LuOsB2 (Pnma) was studied in DFT (r2SCAN), where its V/N equals 11.9 Å³ per atom.
the Li1 Sn3 Te4 (2 0 1) surface (No. 65) was studied in r²SCAN+rVV10, where its E_surf equals 0.35 J m⁻².
AgAlSeS (I212121) was studied in r²SCAN+rVV10, where its ΔH_f equals -0.80 eV/atom.
Within Boltzmann equation in r²SCAN, with Cu's mass set to 254, Cu1 Pt2 S4 (No. 10) (temperature: 300, mass of: Cu, mass: 254.0) is found to have a relative coherence contribution to the lattice thermal conductivity at 300 K (BTE, r2SCAN, one element's mass changed) of 3.00 %, a 4-phonon to total scattering rate ratio τ_4ph⁻¹/τ_tot⁻¹ for heat-carrying modes with one element's mass rescaled (phonon BTE, r2SCAN, 300 K) of 8.0 %, a mean free path above which phonons carry half of the heat at 300 K (Boltzmann transport equation, r²SCAN, altered mass for one element) of 60.6 nm, a κ_ph,a (300 K, r2SCAN BTE, modified mass for one atomic species) of 5.02 W/(m·K), a b-axis lattice thermal conductivity at 300 K (BTE, r2SCAN) with the atomic mass of one element changed of 4.16 W/(m·K) and a c-axis lattice thermal conductivity at 300 K from the Boltzmann transport equation in r2SCAN with the atomic mass of one element altered of 3.75 W/(m·K).
Bi4 Mg1 O9 (No. 13) was studied in DFT (r2SCAN), where its calculated bandgap energy equals 1.58 eV.
the Ca6 O8 Sn1 (1 0 0) surface (No. 225) was studied in DFT (r2SCAN) (remark: with the H2O split), where its ΔE_ads(H2O) at a metal/metalloid cation site equals -1.04 eV and its adsorption energy difference (H2O minus NH3) at a metal or metalloid cation site equals -0.43 eV.
Within DFT (r2SCAN), Ga2 Ni1 (No. 139) is found to have a modulus of elasticity in shear of 63 GPa and a Young modulus of 162 GPa.
Within DFT (r2SCAN), the Ga1 Sb3 Ti2 (0 0 1) surface (No. 115) is found to have a work function Φ of 4.68 eV.
Within r²SCAN+rVV10, the As2 Ba2 Cd1 (1 0 0) surface (No. 36) is found to have an ionization energy (IE) calculated with a semilocal XC functional of 3.55 eV and a semilocal electron affinity χ = E_vac − E_C of 2.68 eV.
the Mg3 Te4 Zn1 (1 1 0) surface (No. 121) was studied in DFT (r2SCAN), where its E_surf equals 0.36 J m⁻².
Cu3 Ge1 Ni4 O48 V16 (No. 5) was studied in DFT (r2SCAN), where its V/N equals 13.0 Å³ per atom.
Within r²SCAN+rVV10, K2 S3 Te1 (No. 14) is found to have a density ρ of 2.71 g/cm³, a formation energy with respect to competing phases of -57 meV per atom and a crystal binding energy relative to isolated atoms of 3.14 eV/atom.
Within DFT (r2SCAN), Cu3 Mg2 Zn1 (No. 166) is found to have a density ρ of 5.84 g/cm³, a formation energy with respect to competing phases of -6 meV per atom, a crystal binding energy relative to isolated atoms of 2.94 eV/atom and a DOS at E_F of 0.36 per eV per atom.
Within DFT (r2SCAN), Al1 Cu1 Hg2 Te4 (No. 31) is found to have a total magnetic moment per atom of 0.00 μB per atom.
Within r²SCAN, quasi-harmonic to first order, Al6 Cu6 Er1 (No. 71) is found to have a r²SCAN orientation-averaged coefficient of linear thermal expansion at 300 K of 13.0 ppm/K, a r²SCAN mean coefficient of linear thermal expansion (CLTE) between 300 and 1000 K of 13.8 ppm/K, an average Grüneisen parameter at 300 K (r2SCAN) of 1.78 and an isochoric temperature derivative of pressure at 300 K from r2SCAN of 4.78 MPa/K.
Ba1 Li2 Sn1 Te4 (No. 121) was studied in r²SCAN+rVV10, where its V/N equals 33.4 Å³ per atom.